| Formula | Symmetry | Theory | Magnetization M [μB/atom] |
|---|---|---|---|
| HgTiNa | Pmmn, No. 59 | r²SCAN | 0.04 |